DFT results

Na2BeGeAs2 (#156) / AK13 (remark: doubtful) / electron effective mass m* 0.98 m0
RbCl (#160) / DFT-PBEsol / electron effective mass m* 0.42 m0 [lab value: RbCl (Fm-3m): electron mass = 1.038 m_e (polaron mass, low temperature, cyclotron resonance)]
NaLiZnS2 (#156), (0001) biaxial strain, ε = -0.75% / TASK / electron effective mass m* 0.29 m0
C5H13N3O3 (#2), (001) biaxial strain, ε = -2% / r²SCAN+rVV10 (remark: doubtful) / electron effective mass m* 6.99 m0
SrHfTeO6 (P312) / DFT-PBEsol / electron effective mass m* 0.52 m0
Mg3TeSe2 (Immm), -2% biaxial strain in the (010) plane / GLLB-SC / electron effective mass m* 0.31 m0
C14H8S2 (#14) / HLE17 (remark: doubtful) / electron effective mass m* 2.95 m0
Ag2HfWO6 (#146) / DFT (r2SCAN) / electron effective mass m* 1.26 m0
Cs2PbF2I4 (I4/mmm) / DFT (r2SCAN) / electron effective mass m* 0.44 m0
BeZn4Se5 (#82) / hybrid DFT (HSE06) / electron effective mass m* 0.15 m0
BeCdHgSe3 (#156), (0001) biaxial strain, ε = +0.5% / GLLB-SC / electron effective mass m* 0.09 m0
SiC (#156), [11-20]–[0001] shear strain: +1.5% / DFT-PBEsol (remark: doubtful) / electron effective mass m* 0.35 m0 [lab value: unstrained SiC (alpha, wurtzite, P63mc): electron mass = 0.6 m_e (300 K)]
Al4P3As (#160) / DFT (r2SCAN) / electron effective mass m* 0.32 m0
Zn2Al2N2SO (#6), cell parameters taken from Zn2Ga2N2SO / hybrid DFT (HSE06) / electron effective mass m* 0.27 m0
Ca2SO (#51) / WC / electron effective mass m* 0.48 m0
C6H6Br2N2O (#2), cell parameters taken from C6H6I2N2O / HSE06+D3 / electron effective mass m* 3.03 m0
SnTe, ultrathin sheet / DFT-PBEsol / electron effective mass m* 0.07 m0
LiSbO2 (P4/nmm) / rev-vdW-DF2 / electron effective mass m* 0.24 m0
Pb3Cd2S5 (#139), (100) biaxial strain, ε = -1.5% / hybrid DFT (HSE06) / electron effective mass m* 0.23 m0
RbMg4Sb3 (#123), -1% uniaxial strain parallel to [001] / AM05 / electron effective mass m* 0.37 m0
sinoite (Si2N2O), [100]–[010] shear strain: +3.6% / TASK / electron effective mass m* 0.47 m0
Ge4Se3Te (#6) / r²SCAN+rVV10 / electron effective mass m* 0.28 m0
LiBaTeF (#129) / DFT (r2SCAN) / electron effective mass m* 0.50 m0
K3AlF6 (#87), cell parameters taken from Rb3AlF6 / rev-vdW-DF2 / electron effective mass m* 0.56 m0
Al3N2As (#36), (001) biaxial strain, ε = +1.5% / hybrid DFT (HSE06) / electron effective mass m* 0.33 m0
Zr4Rh4SbAs3 (#215), -1.5% uniaxial strain parallel to [001] / OFR2 (remark: doubtful) / electron effective mass m* 0.35 m0
MgScAlTe4 (#82) / hybrid DFT (HSE06) / electron effective mass m* 0.50 m0
PbGeSi4N8 (I-4), +1.5% shear strain between [100] and [001] / DFT (r2SCAN) / electron effective mass m* 0.43 m0
CsCu2P (#141), at 2 GPa / AK13 / electron effective mass m* 0.51 m0
GeSb4S7 (#164), (0001) biaxial strain, ε = -0.75% / r²SCAN+rVV10 / electron effective mass m* 0.23 m0
rocksalt CaO (#225), (110) biaxial strain, ε = -2.4% / DFT (r2SCAN) / electron effective mass m* 0.55 m0 [lab value: unstrained CaO (phase not stated): electron mass = 0.5 m_e (700 K, Hall mobility)]
Cd5BeS3Se3 (#156) / PBEsol+D3(BJ) / electron effective mass m* 0.10 m0